DFT results

| Crystal | Symmetry | Theory | min. optical phonon freq. at Γ (imag. as negative) [cm⁻¹] |
|---|---|---|---|
| Ag2ScGaSSe3 | P1, #1 | DFT-r2SCAN | 23.50 |